{"formula": "a single Ag adatom on Cu(100)", "xc": "r2SCAN+rVV10", "nearest-neighbour distance to Cu at the preferred adsorption site [Å]": 2.57, "vertical adatom height in the most favourable adsorption site, referenced to the clean surface's outermost atom [Å]": 1.85, "q_Bader at the most stable adsorption site [e]": -0.06, "magnitude of the adatom's Hirshfeld magnetic moment (spin only) at the lowest-energy site [μ_B]": 0.00}